Simulation summary

Within r²SCAN, hexagonal Zr2Ni3Pd6Sn (P63/mmc, no. 194) is found to have a ρ_calc of 10.31 g/cm3, a signed distance to the hull of all other phases (positive above) of 85 meV atom⁻¹, a crystal binding energy relative to isolated atoms of 4.97 eV atom⁻¹ and a total density of states (TDOS) at EF of 0.25 per eV per atom.
Ag2Ru2O7 (Imma) was studied in r²SCAN, where its ρ_calc equals 6.85 g/cm3, its crystal binding energy relative to isolated atoms equals 4.21 eV atom⁻¹ and its total density of states (TDOS) at EF equals 0.381 per eV per atom.
Within r²SCAN+rVV10, orthorhombic KCuHfTeSe2 (Cmcm, no. 63) is found to have a ρ_calc of 6.05 g/cm3, a signed distance to the hull of all other phases (positive above) of 19 meV atom⁻¹ and a crystal binding energy relative to isolated atoms of 4.42 eV atom⁻¹.
Within r²SCAN+rVV10, rhombohedral LaGe30MoTe32 (R3m, no. 160) is found to have a ρ_calc of 6.16 g/cm3, a signed distance to the hull of all other phases (positive above) of 89 meV atom⁻¹, a crystal binding energy relative to isolated atoms of 3.38 eV atom⁻¹ and a total density of states (TDOS) at EF of 0.17 per eV per atom.
Within LDA, trigonal Ir2Pd (P-3m1, no. 164) is found to have a ρ_calc of 19.52 g/cm3, a signed distance to the hull of all other phases (positive above) of 15 meV atom⁻¹ and a total density of states (TDOS) at EF of 1.18 per eV per atom.
cubic Sc7O6N2 (Fm-3m, no. 225) was studied in r²SCAN, where its ρ_calc equals 4.19 g/cm3, its signed distance to the hull of all other phases (positive above) equals 38 meV atom⁻¹, its crystal binding energy relative to isolated atoms equals 6.81 eV atom⁻¹ and its total density of states (TDOS) at EF equals 0.22 per eV per atom.
Within PBEsol, monoclinic MgSiO3 (magnesium metasilicate) (C2/m, no. 12) is found to have a ρ_calc of 3.32 g/cm3 and a signed distance to the hull of all other phases (positive above) of 38 meV atom⁻¹. Measurements on MgSiO3 (enstatite, Pbca) find a density of 3.21 g/cm³ (theoretical density).
tetragonal BaAu2O2 (I41/amd, no. 141) was studied in PBEsol, where its ρ_calc equals 10.09 g/cm3 and its signed distance to the hull of all other phases (positive above) equals 122 meV atom⁻¹.
Within r²SCAN, monoclinic Bi2TiO5 (Cm, no. 8) (without spin polarization) is found to have a ρ_calc of 7.38 g/cm3 and a crystal binding energy relative to isolated atoms of 4.92 eV atom⁻¹.
monoclinic Sc4ZrN4 (C2/m, no. 12) was studied in revTPSS, where its ρ_calc equals 4.66 g/cm3 and its total density of states (TDOS) at EF equals 0.25 per eV per atom.
monoclinic Pd6B (C2, no. 5) was studied in r²SCAN, where its ρ_calc equals 10.97 g/cm3, its signed distance to the hull of all other phases (positive above) equals 35 meV atom⁻¹, its crystal binding energy relative to isolated atoms equals 4.57 eV atom⁻¹ and its total density of states (TDOS) at EF equals 0.63 per eV per atom.
Within r²SCAN, triclinic CaMo3Se4 (P-1, no. 2) is found to have a ρ_calc of 5.85 g/cm3, a signed distance to the hull of all other phases (positive above) of 36 meV atom⁻¹ and a crystal binding energy relative to isolated atoms of 4.60 eV atom⁻¹.
Within r²SCAN+rVV10, monoclinic Li2HfTe3 (C2/m, no. 12) is found to have a ρ_calc of 6.23 g/cm3, a signed distance to the hull of all other phases (positive above) of 20 meV atom⁻¹ and a crystal binding energy relative to isolated atoms of 3.97 eV atom⁻¹.
hexagonal CaScHf3N5 (P63mc, no. 186) was studied in r²SCAN, where its ρ_calc equals 9.42 g/cm3, its signed distance to the hull of all other phases (positive above) equals 74 meV atom⁻¹, its crystal binding energy relative to isolated atoms equals 6.80 eV atom⁻¹ and its total density of states (TDOS) at EF equals 0.23 per eV per atom.
Within r²SCAN+D4, rhombohedral Lu2Cu2O2(OH)SeS (R-3m, no. 166) is found to have a ρ_calc of 7.49 g/cm3, a signed distance to the hull of all other phases (positive above) of 39 meV atom⁻¹ and a total density of states (TDOS) at EF of 0.25 per eV per atom.
Within r²SCAN, tetragonal Ba2CaZrH2O4 (P4/mbm, no. 127) is found to have a ρ_calc of 5.02 g/cm3 and a crystal binding energy relative to isolated atoms of 5.38 eV atom⁻¹.
rock-salt yttrium nitride was studied in r²SCAN, where its ρ_calc equals 5.82 g/cm3, its signed distance to the hull of all other phases (positive above) equals -334 meV atom⁻¹ and its crystal binding energy relative to isolated atoms equals 6.41 eV atom⁻¹. As measured, it has a density of 5.887 g/cm³ (X-ray) and a cohesive energy of 1197 kJ/mol, or 6.203 eV per atom (heats of formation).
tetragonal Y2O2Te (yttrium oxytelluride) (I4/mmm, no. 139) was studied in r²SCAN+rVV10, where its ρ_calc equals 5.91 g/cm3, its signed distance to the hull of all other phases (positive above) equals -128 meV atom⁻¹ and its crystal binding energy relative to isolated atoms equals 6.68 eV atom⁻¹.
tetragonal NaGdTiO4 (P-421m, no. 113) was studied in r²SCAN, where its ρ_calc equals 5.48 g/cm3 and its crystal binding energy relative to isolated atoms equals 6.25 eV atom⁻¹.
rhombohedral Pt4Cu3 (R-3m, no. 166) was studied in r²SCAN, where its ρ_calc equals 16.61 g/cm3, its signed distance to the hull of all other phases (positive above) equals 14 meV atom⁻¹, its crystal binding energy relative to isolated atoms equals 5.07 eV atom⁻¹ and its total density of states (TDOS) at EF equals 0.66 per eV per atom.
Within r²SCAN+rVV10, tetragonal ordered Hg0.5Cd0.5Te0.2Se0.2S0.6 (I-4, no. 82) is found to have a ρ_calc of 6.55 g/cm3, a signed distance to the hull of all other phases (positive above) of 39 meV atom⁻¹ and a crystal binding energy relative to isolated atoms of 2.42 eV atom⁻¹.
Within r²SCAN, orthorhombic silver sulfate (Fddd, no. 70) is found to have a ρ_calc of 5.41 g/cm3 and a crystal binding energy relative to isolated atoms of 3.85 eV atom⁻¹. As measured, it has a density of 5450 kg/m³ (302 K).
Within PBEsol, cubic PbPtTe (P213, no. 198) is found to have a ρ_calc of 12.16 g/cm3, a signed distance to the hull of all other phases (positive above) of -25 meV atom⁻¹ and a total density of states (TDOS) at EF of 0.23 per eV per atom.
Within r²SCAN, trigonal Ge4Si4B9As8N9 (P3m1, no. 156) is found to have a ρ_calc of 3.47 g/cm3, a signed distance to the hull of all other phases (positive above) of 17 meV atom⁻¹ and a crystal binding energy relative to isolated atoms of 5.34 eV atom⁻¹.
Within r²SCAN, Cs4Ga4TeSe7 (P1) is found to have a ρ_calc of 4.30 g/cm3, a signed distance to the hull of all other phases (positive above) of 18 meV atom⁻¹ and a crystal binding energy relative to isolated atoms of 3.25 eV atom⁻¹.
Within r²SCAN+rVV10, LiMg4SbTe3 (R3m) is found to have a ρ_calc of 3.67 g/cm3, a signed distance to the hull of all other phases (positive above) of 49 meV atom⁻¹ and a crystal binding energy relative to isolated atoms of 3.00 eV atom⁻¹.
monoclinic La47Ni15ZnC (Cm, no. 8) was studied in r²SCAN, where its ρ_calc equals 6.45 g/cm3, its signed distance to the hull of all other phases (positive above) equals 25 meV atom⁻¹, its crystal binding energy relative to isolated atoms equals 4.27 eV atom⁻¹ and its total density of states (TDOS) at EF equals 1.03 per eV per atom.
rhombohedral GaMoO3 (R-3, no. 148) was studied in r²SCAN+U, where its ρ_calc equals 6.56 g/cm3 and its signed distance to the hull of all other phases (positive above) equals 25 meV atom⁻¹.
orthorhombic CaAg2Cd10 (Fmmm, no. 69) was studied in r²SCAN+rVV10, where its ρ_calc equals 8.29 g/cm3, its signed distance to the hull of all other phases (positive above) equals 25 meV atom⁻¹, its crystal binding energy relative to isolated atoms equals 1.81 eV atom⁻¹ and its total density of states (TDOS) at EF equals 0.40 per eV per atom.
Within r²SCAN+rVV10, trigonal InGeSe3 (P-31m, no. 162) is found to have a ρ_calc of 5.50 g/cm3, a signed distance to the hull of all other phases (positive above) of -41 meV atom⁻¹ and a crystal binding energy relative to isolated atoms of 3.48 eV atom⁻¹.
orthorhombic HoErLuYO6 (Ibca, no. 73) was studied in r²SCAN, where its ρ_calc equals 7.97 g/cm3.
Within r²SCAN+rVV10, rhombohedral Co2Sn3Te3 (R-3, no. 148) is found to have a ρ_calc of 7.56 g/cm3, a signed distance to the hull of all other phases (positive above) of -26 meV atom⁻¹ and a crystal binding energy relative to isolated atoms of 3.73 eV atom⁻¹. As measured, CoSn1.5Te1.5 (alloy, trigonal, R-3) has a density of 7.5 g/cm³ (calculated from X-ray cell).